Measurements on BaFeF4 (Cmc21) find an ordered moment of 4.2 μB (for Fe). According to PBE, BaFeF4 (space group Cmc21) has a Fe spin moment of 3.29 Bohr magnetons. According to r²SCANh, BaFeSi4O10 (space group P4/ncc) has a theoretical band gap of 3.7 eV.